First-principles data

DFT-LDA gives monoclinic Al<sub>4</sub>Cu<sub>2</sub>Ti<sub>3</sub> (001) (C2/m) (film thickness 20.3 Å) (remark: doubtful: it includes the strain energy of another functional's geometry) a surface energy per unit area of 1.9 J/m². HSE06 hybrid DFT predicts that orthorhombic C<sub>4</sub>FeSc<sub>3</sub> (100) (Immm) (film thickness 5.0 Å) (remark: doubtful: it includes the strain energy of another functional's geometry) has a surface energy per unit area of 2.1 J/m². DFT-LDA predicts that monoclinic Ge<sub>2</sub>SeSnTe<sub>2</sub> (010) (Cm) (film thickness 6.3 Å) (remark: doubtful: it includes the strain energy of another functional's geometry) has a surface energy per unit area of 0.5 J/m². DFT (PBEsol) predicts that tetragonal Ga<sub>2</sub>HfTi<sub>2</sub> (100) (P4/mbm) (film thickness 10.8 Å) has a surface energy per unit area of 2.3 J/m². DFT (PBEsol) predicts that the (11-20) surface of In3Ga2P2Sb3 (R3m) (4.3 Å film) has a surface energy per unit area of 0.4 J/m². r2SCAN meta-GGA gives triclinic Cl<sub>3</sub>K (001) (P-1) (film thickness 7.6 Å) a surface energy per unit area of 0.1 J/m². HISS gives tetragonal GeLaNPd (100) (P4/nmm) (film thickness 7.9 Å) (remark: doubtful: it includes the strain energy of another functional's geometry) a surface energy per unit area of 1.0 J/m². r2SCAN+SOC predicts that trigonal BaGa<sub>2</sub>MgZn<sub>2</sub> (11-20) (P-3m1) (film thickness 8.8 Å) has a surface energy per unit area of 0.8 J/m². mBEEF gives orthorhombic C<sub>2</sub>TaZr (010) (Pmmn) (film thickness 9.1 Å) a surface energy per unit area of 1.3 J/m². r2SCAN meta-GGA predicts that hexagonal AlC<sub>2</sub>MgV<sub>4</sub> (11-20) (P-6m2) (film thickness 7.3 Å) has a surface energy per unit area of 2.7 J/m². PET-OMAD-S (machine-learned potential) predicts that the (100) surface of Ga4Al2AsSb5 (C2) (6.4 Å film) has a surface energy per unit area of 0.6 J/m². PET-OMat-S (machine-learned potential) gives the (100) surface of VBiO3 (Pnma) (5.6 Å film) a surface energy per unit area of 0.8 J/m². DFT (PBEsol) gives cubic Ga<sub>3</sub>Y (111) (Pm-3m) (film thickness 12.2 Å) a surface energy per unit area of 1.1 J/m². PET-MAD-S 1.6 (machine-learned potential) predicts that orthorhombic CHf<sub>2</sub>Zn (001) (Cmcm) (film thickness 6.7 Å) has a surface energy per unit area of 1.9 J/m². DFT (PBEsol) predicts that tetragonal Al<sub>2</sub>CaRh<sub>2</sub> (100) (P4/mbm) (film thickness 7.4 Å) has a surface energy per unit area of 1.9 J/m². DFT (PBEsol) predicts that trigonal Ga<sub>2</sub>In<sub>2</sub>PSb<sub>3</sub> (11-20) (P3m1) (film thickness 4.3 Å) has a surface energy per unit area of 0.4 J/m². SG4 predicts that orthorhombic Ga<sub>2</sub>Pd<sub>2</sub>PtRh (110) (Pmc2<sub>1</sub>) (film thickness 10.8 Å) (remark: doubtful: it includes the strain energy of another functional's geometry) has a surface energy per unit area of 2.0 J/m². r2SCAN meta-GGA gives the (100) surface of BeCd2SeTe2 (I-4m2) (4.2 Å film) a surface energy per unit area of 0.3 J/m². SG4 gives tetragonal NbO<sub>4</sub>Ru (100) (P-42<sub>1</sub>m) (film thickness 9.6 Å) a surface energy per unit area of 1.4 J/m². r2SCAN+rVV10 predicts that orthorhombic GeNiTa (100) (Pnma) (film thickness 9.3 Å) has a surface energy per unit area of 3.1 J/m². SG4 gives tetragonal AlPt<sub>8</sub> (100) (I4/mmm) (film thickness 4.1 Å) (remark: doubtful: it includes the strain energy of another functional's geometry) a surface energy per unit area of 2.6 J/m². PET-MAD-S 1.6 (machine-learned potential) predicts that orthorhombic Al<sub>3</sub>GaInP<sub>5</sub> (100) (Imm2) (film thickness 3.9 Å) has a surface energy per unit area of 0.7 J/m². PBEsol+SOC gives hexagonal AmCl<sub>3</sub> (10-10) (P6<sub>3</sub>/m) (film thickness 12.7 Å) a surface energy per unit area of 0.1 J/m². DFT-LDA gives tetragonal IrO<sub>2</sub> (100) (P4<sub>2</sub>/mnm) (film thickness 6.7 Å) (remark: doubtful: it includes the strain energy of another functional's geometry) a surface energy per unit area of 2.6 J/m².